Simulation summary

According to r2SCAN+U+rVV10, rhombohedral MnCsICl2 (R-3m) has an electron DOS effective mass of 2.3 m_e, a conduction band effective density of states N_c at 300 K of 8.9e+19 per cm³, a CB1–CB2 separation within the CBM spin channel of 0.02 eV, an effective hole mass of 1.6 m_e, a hole DOS effective mass of 4.4 m_e and a N_V (300 K) of 2.3e+20 per cm³.
At the r2SCAN+rVV10 level, monoclinic In2Mg2RbCl7 (C2/m) shows an electron DOS effective mass of 2.6 m_e, a conduction band effective density of states N_c at 300 K of 1.1e+20 per cm³, an energy separation to the next conduction band of 0.07 eV, an effective hole mass of 1.8 m_e, a hole DOS effective mass of 3.9 m_e and a N_V (300 K) of 1.9e+20 per cm³.
According to r2SCAN, tetragonal CaSrOTe (P4/nmm) has an electron DOS effective mass of 0.43 m_e, a conduction band effective density of states N_c at 300 K of 7.2e+18 per cm³, an energy separation to the next conduction band of 0.61 eV, an effective hole mass of 0.76 m_e, a hole DOS effective mass of 2.3 m_e and a N_V (300 K) of 8.9e+19 per cm³.
At the r2SCAN+rVV10 level, tetragonal EuSrH2I2 (P4mm) shows an electron DOS effective mass of 0.27 m_e, a conduction band effective density of states N_c at 300 K of 3.5e+18 per cm³, a CB1–CB2 separation within the CBM spin channel of 0.41 eV, a ΔE from CBM to opposite-spin CBM of 0.44 eV, a hole DOS effective mass of 44 m_e and a N_V (300 K) of 7.3e+21 per cm³.
According to r2SCAN+U, rhombohedral Ni2SrTeO6 (R3) has an electron DOS effective mass of 0.38 m_e, a conduction band effective density of states N_c at 300 K of 5.8e+18 per cm³, a CB1–CB2 separation within the CBM spin channel of 0.98 eV, an effective hole mass of 5.4 m_e, a hole DOS effective mass of 4.7 m_e and a N_V (300 K) of 2.5e+20 per cm³.
According to r2SCAN, hexagonal AcFrO2 (P63/mmc) has an electron DOS effective mass of 0.34 m_e, a conduction band effective density of states N_c at 300 K of 5.1e+18 per cm³, an energy separation to the next conduction band of 0.27 eV, an effective hole mass of 3.0 m_e, a hole DOS effective mass of 9.5 m_e and a N_V (300 K) of 7.3e+20 per cm³.
According to r2SCAN+rVV10, orthorhombic Bi2Na8Te (Immm) has an electron DOS effective mass of 0.088 m_e, a conduction band effective density of states N_c at 300 K of 6.5e+17 per cm³, an energy separation to the next conduction band of 1.53 eV, an effective hole mass of 0.56 m_e, a hole DOS effective mass of 1.2 m_e and a N_V (300 K) of 3.2e+19 per cm³.
According to r2SCAN, rhombohedral BiAg3S3 (R3c) has an electron DOS effective mass of 1.3 m_e, a conduction band effective density of states N_c at 300 K of 3.5e+19 per cm³, an energy separation to the next conduction band of 0.32 eV, an effective hole mass of 0.52 m_e, a hole DOS effective mass of 0.52 m_e and a N_V (300 K) of 9.5e+18 per cm³.
At the r2SCAN+U level, monoclinic Na2Ni3P2O10H2 (C2/m) shows an electron DOS effective mass of 17 m_e, a conduction band effective density of states N_c at 300 K of 1.7e+21 per cm³, a CB1–CB2 separation within the CBM spin channel of 0.01 eV, an effective hole mass of 9.6 m_e, a hole DOS effective mass of 7.4 m_e and a N_V (300 K) of 5e+20 per cm³.
At the r2SCAN+rVV10 level, triclinic C16H12Br2F2S2 (P-1) shows an electron DOS effective mass of 1.6 m_e, a conduction band effective density of states N_c at 300 K of 4.9e+19 per cm³, an energy separation to the next conduction band of 0.03 eV, an effective hole mass of 6.0 m_e, a hole DOS effective mass of 8.5 m_e and a N_V (300 K) of 6.3e+20 per cm³.
According to r2SCAN+rVV10, RbFeS2 (C2/c) has an electron DOS effective mass of 5.3 m_e, a conduction band effective density of states N_c at 300 K of 3.1e+20 per cm³, a CB1–CB2 separation within the CBM spin channel of 0.05 eV, an effective hole mass of 1.3 m_e, a hole DOS effective mass of 2.1 m_e and a N_V (300 K) of 7.6e+19 per cm³.
According to r2SCAN+U, Li3MnAsO6 (C2) has an electron DOS effective mass of 12 m_e, a conduction band effective density of states N_c at 300 K of 1.1e+21 per cm³, a CB1–CB2 separation within the CBM spin channel of 0.13 eV, an effective hole mass of 9.3 m_e, a hole DOS effective mass of 9.6 m_e and a N_V (300 K) of 7.4e+20 per cm³.
At the r2SCAN+U level, tetragonal MoRb2OF5 (I4mm) shows an electron DOS effective mass of 8.7 m_e, a conduction band effective density of states N_c at 300 K of 6.4e+20 per cm³, a CB1–CB2 separation within the CBM spin channel of 0.00 eV, a ΔE from CBM to opposite-spin CBM of 0.59 eV, an effective hole mass of 18 m_e and a hole DOS effective mass of 12 m_e.
At the r2SCAN+rVV10 level, C8H6Br2O2 (P21/c) shows an electron DOS effective mass of 2.1 m_e, a conduction band effective density of states N_c at 300 K of 7.4e+19 per cm³, an energy separation to the next conduction band of 0.00 eV, an effective hole mass of 5.5 m_e, a hole DOS effective mass of 7.4 m_e and a N_V (300 K) of 5.1e+20 per cm³.
At the r2SCAN+U+rVV10 level, trigonal VLiRbCl6 (P312) shows an electron DOS effective mass of 11 m_e, a conduction band effective density of states N_c at 300 K of 9.1e+20 per cm³, a CB1–CB2 separation within the CBM spin channel of 0.00 eV, a ΔE from CBM to opposite-spin CBM of 0.86 eV, an effective hole mass of 7.5 m_e and a hole DOS effective mass of 5.7 m_e.
At the r2SCAN level, monoclinic NpPO4F (P21/c) shows an electron DOS effective mass of 12 m_e, a conduction band effective density of states N_c at 300 K of 1.1e+21 per cm³, a CB1–CB2 separation within the CBM spin channel of 0.00 eV, an effective hole mass of 28 m_e, a hole DOS effective mass of 14 m_e and a N_V (300 K) of 1.3e+21 per cm³.
At the r2SCAN level, monoclinic Ga2Ge2O7 (P21/c) shows an electron DOS effective mass of 0.32 m_e, a conduction band effective density of states N_c at 300 K of 4.4e+18 per cm³, an energy separation to the next conduction band of 2.16 eV, an effective hole mass of 3.3 m_e, a hole DOS effective mass of 9.6 m_e and a N_V (300 K) of 7.5e+20 per cm³.
At the r2SCAN+rVV10 level, monoclinic BaPt(CN)4·4H2O (C2/c) shows an electron DOS effective mass of 1.8 m_e, a conduction band effective density of states N_c at 300 K of 6e+19 per cm³, an energy separation to the next conduction band of 2.74 eV, an effective hole mass of 0.40 m_e, a hole DOS effective mass of 3.6 m_e and a N_V (300 K) of 1.7e+20 per cm³.
According to r2SCAN+rVV10, tetragonal Zn2CdMgSe4 (I-42m) has an electron DOS effective mass of 0.15 m_e, a conduction band effective density of states N_c at 300 K of 1.4e+18 per cm³, an energy separation to the next conduction band of 1.45 eV, an effective hole mass of 0.81 m_e, a hole DOS effective mass of 1.9 m_e and a N_V (300 K) of 6.5e+19 per cm³.
At the r2SCAN+rVV10 level, monoclinic Sr5Li2Cl12 (C2/m) shows an electron DOS effective mass of 0.46 m_e, a conduction band effective density of states N_c at 300 K of 7.9e+18 per cm³, an energy separation to the next conduction band of 0.30 eV, an effective hole mass of 2.1 m_e, a hole DOS effective mass of 6.2 m_e and a N_V (300 K) of 3.9e+20 per cm³.
At the r2SCAN level, Suzuki-type MgLi6Cl8 (Fm-3m) shows an electron DOS effective mass of 0.43 m_e, a conduction band effective density of states N_c at 300 K of 7.2e+18 per cm³, an energy separation to the next conduction band of 0.54 eV, an effective hole mass of 2.2 m_e, a hole DOS effective mass of 11 m_e and a N_V (300 K) of 8.9e+20 per cm³.
According to r2SCAN+U, monoclinic PtCoY2O6 (P21/c) has an electron DOS effective mass of 3.9 m_e, a conduction band effective density of states N_c at 300 K of 1.9e+20 per cm³, a CB1–CB2 separation within the CBM spin channel of 0.00 eV, a ΔE from CBM to opposite-spin CBM of 0.03 eV, an effective hole mass of 2.0 m_e and a hole DOS effective mass of 1.4 m_e.
At the r2SCAN level, rhombohedral ErKO2 (R-3m) shows an electron DOS effective mass of 1.5 m_e, a conduction band effective density of states N_c at 300 K of 4.5e+19 per cm³, an energy separation to the next conduction band of 2.62 eV, an effective hole mass of 1.9 m_e, a hole DOS effective mass of 4.0 m_e and a N_V (300 K) of 2e+20 per cm³.
According to r2SCAN, LiAgSnCl6 (P-31c) has an electron DOS effective mass of 0.59 m_e, a conduction band effective density of states N_c at 300 K of 1.1e+19 per cm³, an energy separation to the next conduction band of 0.44 eV, an effective hole mass of 1.4 m_e, a hole DOS effective mass of 9.1 m_e and a N_V (300 K) of 6.9e+20 per cm³.
According to r2SCAN+rVV10, monoclinic Rb3BrClF (P21/m) has an electron DOS effective mass of 0.42 m_e, a conduction band effective density of states N_c at 300 K of 6.9e+18 per cm³, an energy separation to the next conduction band of 1.13 eV, an effective hole mass of 8.0 m_e, a hole DOS effective mass of 7.7 m_e and a N_V (300 K) of 5.3e+20 per cm³.
According to r2SCAN+rVV10, orthorhombic Ba3GeO (Pnma) has an electron DOS effective mass of 0.52 m_e, a conduction band effective density of states N_c at 300 K of 9.3e+18 per cm³, an energy separation to the next conduction band of 0.10 eV, an effective hole mass of 0.64 m_e, a hole DOS effective mass of 1.8 m_e and a N_V (300 K) of 6e+19 per cm³.
At the r2SCAN+U level, rhombohedral VCaO2 (R-3m) shows an electron DOS effective mass of 3.2 m_e, a conduction band effective density of states N_c at 300 K of 1.4e+20 per cm³, a CB1–CB2 separation within the CBM spin channel of 0.07 eV, an effective hole mass of 11 m_e, a hole DOS effective mass of 19 m_e and a N_V (300 K) of 2e+21 per cm³.
According to r2SCAN, orthorhombic NpLi2O4 (Imma) has an electron DOS effective mass of 9.9 m_e, a conduction band effective density of states N_c at 300 K of 7.8e+20 per cm³, a CB1–CB2 separation within the CBM spin channel of 0.00 eV, a hole DOS effective mass of 30 m_e, a N_V (300 K) of 4.1e+21 per cm³ and an E(VB) − E(VB−1) in the spin channel of the valence-band maximum of 0.00 eV.
According to r2SCAN, trigonal EuLaNaH6 (P3) has an electron DOS effective mass of 1.1 m_e, a conduction band effective density of states N_c at 300 K of 2.9e+19 per cm³, a CB1–CB2 separation within the CBM spin channel of 0.67 eV, a ΔE from CBM to opposite-spin CBM of 0.15 eV, a hole DOS effective mass of 41 m_e and a N_V (300 K) of 6.6e+21 per cm³.
At the r2SCAN+rVV10 level, monoclinic SnIn6Te10 (C2) shows an electron DOS effective mass of 1.3 m_e, a conduction band effective density of states N_c at 300 K of 3.6e+19 per cm³, an energy separation to the next conduction band of 0.12 eV, an effective hole mass of 1.3 m_e, a hole DOS effective mass of 1.6 m_e and a N_V (300 K) of 5.3e+19 per cm³.
According to r2SCAN, monoclinic Ba2PdO6H6 (P21/c) has an electron DOS effective mass of 9.7 m_e, a conduction band effective density of states N_c at 300 K of 7.6e+20 per cm³, an energy separation to the next conduction band of 0.00 eV, an effective hole mass of 27 m_e, a hole DOS effective mass of 24 m_e and a N_V (300 K) of 3e+21 per cm³.
According to r2SCAN+U, orthorhombic Ti4FeBi6O18 (Fmm2) has an electron DOS effective mass of 1.2 m_e, a conduction band effective density of states N_c at 300 K of 3.4e+19 per cm³, a CB1–CB2 separation within the CBM spin channel of 0.02 eV, an effective hole mass of 19 m_e, a hole DOS effective mass of 9.4 m_e and a N_V (300 K) of 7.2e+20 per cm³.